Simulation summary

1. the reaction Ti(NH3)Cp2* → Ti(NH3)(Cp)* + (Cp)* on N/Ti-terminated TiN(100): r2SCAN+rVV10//rev-vdW-DF2 (remark: the same calculation in rev-vdW-DF2 missed its lab check; DFT didn't follow the whole path) activation energy (Ea) relative to the adsorbed reactant state 0.46 eV
2. splitting of Mo(CH2CHCH2)(CO)* into co-products Mo(CO)* and CH2CHCH2* on the (110) face of molybdenum: optB88-vdW//rev-vdW-DF2 (remark: the same calculation in rev-vdW-DF2 missed its lab check) activation energy (Ea) relative to the adsorbed reactant state 0.61 eV
3. the reaction SiH* → H* + Si* on Ir(211): RPBE//rev-vdW-DF2 activation energy (Ea) relative to the adsorbed reactant state 0.30 eV
4. the reaction NbBr4* → NbBr3* + Br* on Si-terminated NbSi2(10-12): optB88-vdW//rev-vdW-DF2 (remark: the same calculation in rev-vdW-DF2 missed its lab check) activation energy (Ea) relative to the adsorbed reactant state 0.14 eV
5. reaction Cu(acac)2* → Cu(acac)* + acac* on Al-terminated θ-CuAl2(001) precovered with 1.1 acac per nm², 1.83 nm² cell, acac: acetylacetonate: rev-vdW-DF2 (remark: this method missed its lab check on clean surfaces' barriers; it may split as it lands; the barrier may be far too high, as the path may not begin at the reactant's lowest pose; the surface itself rearranges) activation energy (Ea) relative to the adsorbed reactant state 1.22 eV
6. CCC* → C2* + C* on Al-terminated γ-TiAl(110): optB88-vdW//rev-vdW-DF2 (remark: the same calculation in rev-vdW-DF2 missed its lab check; the surface itself rearranges; a much lower path may exist) activation energy (Ea) relative to the adsorbed reactant state 1.48 eV
7. *SiClF → *SiF + *Cl on the Si/Ti-terminated Ti5Si3(0001) facet: optB88-vdW//rev-vdW-DF2 (remark: the same calculation in rev-vdW-DF2 missed its lab check; the program warned about an electronic state; the barrier may be too low, as DFT didn't follow the whole path) activation energy (Ea) relative to the adsorbed reactant state 0.48 eV
8. the reaction AlH(CH3)2I* → AlH(CH3)I* + CH3* on Al/Sc-terminated Al3Sc(111): rev-vdW-DF2 (remark: this method missed its lab check; only an estimate, as no saddle converged; further bonds break past the saddle) activation energy (Ea) relative to the adsorbed reactant state 0.94 eV
9. C2H6* → 2 CH3* on Al/Ni-terminated NiAl(110): r2SCAN+rVV10//rev-vdW-DF2 (remark: the same calculation in rev-vdW-DF2 missed its lab check; the surface itself rearranges) activation energy (Ea) relative to the adsorbed reactant state 2.99 eV, apparent activation energy relative to the gas-phase reactant 2.78 eV
10. SiH* → H* + Si* on Ru(0001): optB88-vdW//rev-vdW-DF2 (remark: the same calculation in rev-vdW-DF2 missed its lab check) activation energy (Ea) relative to the adsorbed reactant state 0.14 eV
11. elementary step CH2CH* + * → CH2* + CH* on Si-terminated NiSi2(111): RPBE//rev-vdW-DF2 activation energy (Ea) relative to the adsorbed reactant state 2.17 eV
12. formation of one Zn adatom and one surface-bound acac ligand from Zn(acac) adsorbed on Ni(111), acac: acetylacetonate: r2SCAN+rVV10//rev-vdW-DF2 (remark: the same calculation in rev-vdW-DF2 missed its lab check) activation energy (Ea) relative to the adsorbed reactant state 0.36 eV
13. *CH3C(CH)O → *CH3CCH + *O on the Ni/Si-terminated NiSi(111) facet: r2SCAN+rVV10//rev-vdW-DF2 (remark: the same calculation in rev-vdW-DF2 missed its lab check) activation energy (Ea) relative to the adsorbed reactant state 1.19 eV
14. the reaction COOH* → CO* + OH* on Si-terminated TaSi2(10-12): RPBE//rev-vdW-DF2 (remark: the surface itself rearranges) activation energy (Ea) relative to the adsorbed reactant state 1.01 eV
15. bond cleavage in CH2OH* yielding HCHO* and H* on the Mo/N-terminated (001) facet of β-phase Mo2N: rev-vdW-DF2 (remark: this method missed its lab check; the program warned about an electronic state) activation energy (Ea) relative to the adsorbed reactant state 0.60 eV
16. C2H2* → 2 CH* on Hf/N-terminated HfN(100): optB88-vdW//rev-vdW-DF2 (remark: the same calculation in rev-vdW-DF2 missed its lab check; the program warned about an electronic state) activation energy (Ea) relative to the adsorbed reactant state 2.67 eV, apparent activation energy relative to the gas-phase reactant 0.71 eV
17. the reaction cyclo[C(CH2CH3)(SiI)CHCHCHCH]* → cyclo[C(CH2CH3)(Si)CHCHCHCH]* + I* on Si-terminated IrSi(011) (axes b < a < c): optB88-vdW//rev-vdW-DF2 (remark: the same calculation in rev-vdW-DF2 missed its lab check; the saddle has no imaginary mode on a rigid slab) activation energy (Ea) relative to the adsorbed reactant state 0.13 eV
18. the reaction Si2Cl6* → 2 SiCl3* on Si-terminated C49-TiSi2(021) (axes a < c < b): optB88-vdW//rev-vdW-DF2 (remark: the same calculation in rev-vdW-DF2 missed its lab check; only an estimate, as no saddle converged; further bonds break past the saddle) activation energy (Ea) relative to the adsorbed reactant state 0.82 eV, apparent activation energy relative to the gas-phase reactant 0.18 eV
19. the reaction HCOOH* → HCOO* + H* on Rh(111) precovered with 9.9 CO per nm², 1.01 nm² cell: rev-vdW-DF2 (remark: this method missed its lab check on clean surfaces' barriers; the barrier may be too high, as the path starts above the reactants' lowest state) activation energy (Ea) relative to the adsorbed reactant state 0.97 eV, activation barrier for the back reaction starting from separately adsorbed products 0.63 eV
20. the reaction AlCpCl2* → AlCl2* + (Cp)* on Al-terminated Al3Ti(110): optB88-vdW//rev-vdW-DF2 (remark: the same calculation in rev-vdW-DF2 missed its lab check; the saddle has no imaginary mode on a rigid slab) activation energy (Ea) relative to the adsorbed reactant state 0.53 eV, apparent activation energy relative to the gas-phase reactant -1.65 eV
21. reaction Al(C2H5)(acac)* → Al(acac)* + C2H5* on Al/Ir-terminated IrAl(110), acac: acetylacetonate: r2SCAN+rVV10//rev-vdW-DF2 (remark: the same calculation in rev-vdW-DF2 missed its lab check) activation energy (Ea) relative to the adsorbed reactant state 0.83 eV
22. reaction Rh(Me-amd)(CO)2* → Rh(CO)2* + Me-amd* on Al/Rh-terminated RhAl(110), Me-amd: N,N'-dimethylacetamidinate: RPBE//rev-vdW-DF2 activation energy (Ea) relative to the adsorbed reactant state 0.02 eV, apparent activation energy relative to the gas-phase reactant -0.98 eV
23. the reaction CH2CC* → CHCC* + H* on Si-terminated CoSi2(111): rev-vdW-DF2 (remark: this method missed its lab check) activation energy (Ea) relative to the adsorbed reactant state 1.08 eV
24. SiClN(C(CH3)(NCH3))(CH3)* → SiN(C(CH3)(NCH3))(CH3)* + Cl* on the Ru/Si-terminated (110) surface of CsCl-type RuSi: optB88-vdW//rev-vdW-DF2 (remark: the same calculation in rev-vdW-DF2 missed its lab check; the surface itself rearranges) activation energy (Ea) relative to the adsorbed reactant state 1.04 eV